Simulation summary

| compound | space group | case | theory | remark | result |
|---|---|---|---|---|---|
| baddeleyite-type hafnium(IV) oxide | - | defect pair of lutetium on the hafnium site and tungsten on the hafnium site, charge -1, spin 1, about C1 symmetry, nucleus: O with 2 Hf at 2.04 to 2.10 Å and 1 W at 2.07 Å, 2.07 Å from the atom with the most spin | HSE06 | - | a_iso(¹⁷O) 2.40 MHz; electron–nuclear dipolar coupling constant T for ¹⁷O (A∥ = A_iso + 2T) -2.85 MHz; nuclear quadrupole coupling constant of ¹⁷O -2.95 MHz; asymmetry parameter of the electric-field-gradient (EFG) tensor 0.41; ∫(ρ↑ − ρ↓) dV over the atom's Voronoi cell 0.081 electrons; s-orbital spin population in the atom's PAW sphere -0.001 electrons |
| monoclinic zirconium(IV) oxide | P2₁/c, monoclinic | defect pair of carbon on the oxygen site and nitrogen on the oxygen site, charge 0, spin 1/2, on the O site with 4 Zr at a mean 2.21 Å and the O site with 3 Zr at a mean 2.09 Å, about C1 symmetry, nucleus: O with 4 Zr at 2.12 to 2.28 Å, 3.4 Å from the atom with the most spin | PBEsol on HSE06 geometries | this charge is never the stable one | a_iso(¹⁷O) -7.01 MHz; electron–nuclear dipolar coupling constant T for ¹⁷O (A∥ = A_iso + 2T) -2.34 MHz; nuclear quadrupole coupling constant of ¹⁷O -0.96 MHz; ∫(ρ↑ − ρ↓) dV over the atom's Voronoi cell 0.019 electrons |
| α-quartz SiO2 | P3221 | Ge on Si's site next to interstitial Cu, charge 0, spin 1/2, about C1 symmetry, nucleus: O with 1 Si at 1.60 Å and 1 Ge at 1.81 Å, 3.2 Å from the atom with the most spin | HSE06 | this charge is never the stable one | a_iso(¹⁷O) -76.3 MHz; electron–nuclear dipolar coupling constant T for ¹⁷O (A∥ = A_iso + 2T) -20.2 MHz; nuclear quadrupole coupling constant of ¹⁷O -4.72 MHz; asymmetry parameter of the electric-field-gradient (EFG) tensor 0.73; ∫(ρ↑ − ρ↓) dV over the atom's Voronoi cell 0.119 electrons; s-orbital spin population in the atom's PAW sphere 0.009 electrons |
| hafnium zirconate | Pc, monoclinic | defect pair of aluminum on the zirconium site and yttrium on the hafnium site, polar orthorhombic phase, Hf and Zr in alternate (001) planes, charge -1, spin 1/2, about C1 symmetry, nucleus: O with 1 Al at 2.00 Å, 1 Zr at 2.06 Å and 1 Hf at 2.17 Å, 2.47 Å from the atom with the most spin | HSE06 | this charge is never the stable one | a_iso(¹⁷O) -22.4 MHz; electron–nuclear dipolar coupling constant T for ¹⁷O (A∥ = A_iso + 2T) -16.5 MHz; nuclear quadrupole coupling constant of ¹⁷O -1.45 MHz; asymmetry parameter of the electric-field-gradient (EFG) tensor 0.60; ∫(ρ↑ − ρ↓) dV over the atom's Voronoi cell 0.096 electrons; s-orbital spin population in the atom's PAW sphere 0.003 electrons |
| rutile TiO2 | P42/mnm | Co on Ti's site, charge +1, spin 1, about C1 symmetry, nucleus: O with 3 Ti at 1.94 to 1.98 Å, 2.83 Å from the atom with the most spin | PBEsol on HSE06 geometries | this charge is never the stable one | a_iso(¹⁷O) -0.54 MHz; electron–nuclear dipolar coupling constant T for ¹⁷O (A∥ = A_iso + 2T) -1.08 MHz; nuclear quadrupole coupling constant of ¹⁷O 1.10 MHz; ∫(ρ↑ − ρ↓) dV over the atom's Voronoi cell 0.012 electrons |
| alpha-aluminum(III) oxide | - | defect pair of magnesium on the aluminum site and magnesium on the aluminum site, charge +1, spin 3/2, about C1 symmetry, nucleus: O with 3 Al at 1.86 to 2.19 Å and 1 Mg at 1.97 Å, 2.95 Å from the atom with the most spin | r2SCAN on HSE06 geometries | the ground state is unsure; in a test radical the isotropic part was over 25% off the all-electron value | a_iso(¹⁷O) -21.7 MHz; electron–nuclear dipolar coupling constant T for ¹⁷O (A∥ = A_iso + 2T) -28.2 MHz |
| tetragonal hafnium(IV) silicate | I4₁/amd, tetragonal | defect pair of fluorine on the oxygen site and lanthanum on the hafnium site, charge -1, spin 1/2, about Cs symmetry, nucleus: O with 1 Si at 1.65 Å and 2 Hf at 2.08 to 2.27 Å, 1.65 Å from the atom with the most spin, mean of 2 alike | DD-PBE0 on HSE06 geometries | this charge is never the stable one | a_iso(¹⁷O) -57.7 MHz; electron–nuclear dipolar coupling constant T for ¹⁷O (A∥ = A_iso + 2T) -8.40 MHz; nuclear quadrupole coupling constant of ¹⁷O 3.14 MHz; ∫(ρ↑ − ρ↓) dV over the atom's Voronoi cell 0.060 electrons |
| β-gallium sesquioxide | C2/m, monoclinic | silver on the gallium site, charge +1, spin 1/2, on the Ga site with 6 O at a mean 2.00 Å, about C1 symmetry, nucleus: O with 3 Ga at 1.87 to 2.04 Å and 1 Ag at 2.22 Å, 4.36 Å from the atom with the most spin | HSE06 | - | a_iso(¹⁷O) -50.1 MHz; electron–nuclear dipolar coupling constant T for ¹⁷O (A∥ = A_iso + 2T) -28.9 MHz; nuclear quadrupole coupling constant of ¹⁷O -1.91 MHz; asymmetry parameter of the electric-field-gradient (EFG) tensor 0.58; ∫(ρ↑ − ρ↓) dV over the atom's Voronoi cell 0.170 electrons; s-orbital spin population in the atom's PAW sphere 0.007 electrons |